Compound; System; Theory; Remark; Minimum interatomic distance to Ag [angstrom]
an extra Ag atom in amorphous Zr2Al2O7; charge +2, mean over cells' lowest sites; r2SCAN; "this method missed its lab check; a learned potential made the glass"; 2.08